First-principles data

At the DFT-r2SCAN level, a Zn atom (bonded to 5 O; 3.89 Å from the defect) at an O vacancy holding one H (charge -1; as H on metal; the missing O was bonded to 4 In; nearest metals In at 1.7 Å, In at 2.2 Å, In at 2.3 Å, In at 2.6 Å and In at 3.7 Å) in amorphous mixed oxide of indium, gallium and zinc in the atomic proportions 5:1:6 (remark: such values missed their lab check; a learned potential made the glass; it may ionize in a larger cell; metals trap two of the electrons, and in HSE06 such forms are almost never as stable as charge +1) shows a nuclear quadrupole coupling constant C_Q of ⁶⁷Zn of -8.1 MHz and a quadrupole asymmetry parameter η of 0.89.
According to HSE06+D3(BJ)//r2SCAN+rVV10, a single Ni adatom on α-cristobalite SiO2(101) with 4.9 F per nm² (unreacted with the surface) (remark: the same calculation in r2SCAN+rVV10 missed its lab check; an atom lies within the surface; the program warned about an electronic state) has a binding energy relative to the free atom (positive = bound) of 0.19 eV.
According to DFT-HSE06, an N DB with three Ga back bonds near the Al2O3/(0001) GaN interface (1.2 Å into the GaN from interface 2, the N face, (000-1), of GaN against Al2O3) (remark: one site in one model; this method failed its lab check on Si and SiC) has a trap energy ET − EV for the 0/-1 transition, with respect to the GaN valence band of 1.28 eV, an EC − Et (0/-1, GaN) of 1.93 eV, a 0/-1 trap level above the valence band edge of amorphous Al2O3 of 2.73 eV and a CTL (0/-1) depth below the a-Al2O3 CBM of 2.71 eV.
At the B2GP-PLYP-D3(BJ)//ωB97X-D3(BJ) level, gaseous PhEt (name: ethylbenzene) shows a vertical ionization energy of 8.86 eV and an adiabatic IE of 8.67 eV.